Calculated properties

the gas-phase dissociative ionization e⁻ + HfCl3(NHtBu) → HfCl2(NHtBu) + Cl⁺ + 2 e⁻
functional: r2SCAN-D4//ωB97X-D3(BJ)
remark: not checked against measurements
thermochemical threshold at 0 K: 18.32 eV

α-cristobalite SiO2(101) with a single-silanol density of 4.9 nm⁻², reaction O-H* + SiH3(NSi2H6) → O-SiH2(NSi2H6)* + H2 (first ligand exchange), 1.63 nm² supercell
functional: HSE06-D3(BJ)//r2SCAN+rVV10
remark: not checked against measurements; includes a rearrangement after desorption
ΔE_des (gaseous product): -0.13 eV

a-InZnO (In:Zn = 1:2), O atom (bonded to 2 In and 2 Zn; 2.81 Å from the defect) at interstitial H (charge +1; as a hydroxyl; nearest metals Zn at 2.4 Å, Zn at 2.6 Å, Zn at 2.6 Å, In at 2.7 Å and In at 2.8 Å)
functional: r²SCAN
remark: such values missed their lab check; a learned potential made the glass
electric quadrupole coupling constant C_Q of the O-17 nucleus: 2.26 MHz
asymmetry ηQ of the quadrupole coupling tensor: 0.11

amorphous In-Ga oxide (In:Ga = 1:1), O atom (of a hydroxyl; neighbours Ga at 1.89 Å (which has 4 O), In at 2.30 Å (6 O), In at 2.46 Å (5 O); H at 0.980 Å; 0.98 Å from the defect) at interstitial H (charge -1; as a hydroxyl; nearest metals Ga at 2.4 Å, In at 2.6 Å, In at 2.7 Å, Ga at 2.8 Å and Ga at 2.9 Å)
functional: LAK ΔSCF on r2SCAN geometries
remark: a learned potential made the glass; the structure isn't a minimum in HSE06; metals trap two of the electrons, and in HSE06 such forms are almost never as stable as charge +1; includes a lasting rearrangement of the glass; without the cell's charged background, about 0.2 eV higher per unit of positive charge
O 1s core-level shift (CLS) from the mean O binding energy in the pristine film: 2.34 eV

Si dangling bond (backed by three O) with added H near the interface of SiO2 on Si(001) (model 4), 3.3 Å deep in a-SiO2, measured from interface 1
functional: HISS
remark: one site in one model; its depth differs with its charge; a lower structure may be missing; the same calculation in HSE06 missed its lab check
passivation reaction energy referenced to molecular H2 (EF at Si mid-gap, negative = exothermic): -1.79 eV

extra Na atom in hydrogenated amorphous silicon carbide (SiC:H) with 42% H, in charge state +1, EF = (E_VBM + E_CBM)/2, averaged over the most favourable site per cell
functional: r²SCAN
remark: not checked against measurements; the glass is a bond-switching model
E_sol vs. bulk Na: 0.05 eV
solution energy relative to a free sodium atom: -1.03 eV

Ruddlesden-Popper-type Ba2TiO4, (001) film at 0% biaxial strain, space group Fmm2
functional: GGA-PBEsol
remark: not checked against measurements
ΔE_strain relative to the unstrained structure: 0.1 meV per formula unit
mean of the two in-plane principal stresses (tension taken as positive): 0.0 GPa

reaction of HF with the Si native oxide cluster model Si(OSiH3)2(SiH3)-H in water, breaking the Si–H bond, 3 added explicit waters, c(etchant) = 1 mol/L, along the associative path
functional: r2SCAN-D4/SMD//B3LYP-D4
remark: this method missed its lab check
Gibbs free energy barrier at 25 °C (largest rise from the reactants or any preceding minimum): 55.4 kJ/mol
log10 of the pseudo-first-order Eyring rate constant per bond in s⁻¹ at 25 °C and 1 mol/L etchant: 3.1

bare Si(100), with buckled dimers (p(2×2)), reaction Hf(NEtMe)4 → Hf(NEtMe)3* + NEtMe* (dissociative adsorption), 1.18 nm² surface cell
functional: RPBE//r2SCAN+rVV10
remark: r2SCAN+rVV10 missed its lab check on barriers; a higher saddle may lie on the way; a lower path may exist; crowded by its periodic images; the saddle may be that of another motion
activation energy from the adsorbed state: 1.60 eV
transition-state energy relative to the separated reactants: 0.55 eV

Mo(110), with half a layer of O in threefold hollows (2×1), C atom (bonded to H, 2 C and Ru; one of 6 alike) of intact adsorbed (benzene)(1,3-cyclohexadiene)ruthenium, coverage 0.89 per nm²
functional: RPBE ΔSCF on r2SCAN+rVV10 geometries
remark: not checked against measurements; partly dissociated, with a bond stretched by over 18%; at best metastable, as a reacted form is lower
core-level C 1s binding-energy shift (relative to C bonded to H, 2 C and Ru in gaseous Ru(C6H6)(chd), 1.42, 1.43 and 2.13 Å from its heavy neighbours, after adding the adsorbate-free surface's work function): -0.48 eV

yttrium palladium silicide YPdSi [Pmmn], r2SCAN cell and atomic positions, with b > c > a
functional: r2SCAN + SOC + Boltzmann transport with a constant mean free path
remark: not checked against measurements
transverse ordinary magnetoresistance Δρ/ρ0 (three-axis mean, B × mean free path = 100 T·nm): 3.2 %
transverse ordinary magnetoresistance Δρ/ρ0 (three-axis mean, B × mean free path = 1000 T·nm): 70 %
orbital LMR at B × MFP = 100 T nm (mean of three axes): 0.71 %
orbital LMR at B × MFP = 1000 T nm (mean of three axes): 9.3 %

amorphous Al2O3 with 7.2 OH per nm², reaction O-H* + MoO2Cl2 → O-MoO2Cl* + HCl at a full inhibitor layer of trichloro(propyl)silane (bound by Si(nPr)Cl3 + H* → SiC3H7Cl2* + HCl; 2.7 per nm²), 1.11 nm² cell
functional: rev-vdW-DF2//r2SCAN+rVV10
remark: not checked against measurements; one patch of a glass that a learned potential made; the separated products may be too high; the slab has a lower form
energy of the separated products relative to the separated reactants: 0.43 eV